compound & space group & theory & result \\
\hline
MgCdO2 & R3m & DFT (PBEsol) & lowest optical phonon at the zone centre (negative if imaginary) 83.66 cm⁻¹ \\
orthorhombic ordered BaSe$_{0.25}$Te$_{0.75}$ & Pmmm, no. 47 & DFT (PBEsol) & formation energy -1.85 eV per atom \\